Calculated properties

tetragonal Co2Rh3Al3 (P4/mmm) was studied in PET-OMat-S (machine-learned potential), where its energy of formation equals -0.61 eV per atom.

monoclinic ordered Mg0.5Zn0.5S0.75Se0.25 (C2/m) was studied in r2SCAN (remark: doubtful: it includes the strain energy of another functional's geometry), where its energy of formation equals -1.14 eV per atom.

Within LDA, tetragonal LaPd2Zn2 (I4/mmm) (remark: doubtful: it includes the strain energy of another functional's geometry) is found to have an energy of formation of -0.59 eV per atom.

cubic Sn3P4 (P-43m) was studied in revTPSS, where its energy of formation equals 0.03 eV per atom.

Within HSE06, monoclinic ordered MgGeP0.5Sb1.5 (C2) is found to have an energy of formation of -0.17 eV per atom.

Within MACE-MPA-0 (machine-learned potential), trigonal Mn2Co3Al (P-3m1) is found to have an energy of formation of -0.27 eV per atom.

Within PBEsol, orthorhombic Co6Pd2Sn3Sb (Pmm2) is found to have an energy of formation of 0.02 eV per atom.

Within HSE06, rhombohedral NaLaIn2I6 (R3) is found to have an energy of formation of -1.25 eV per atom.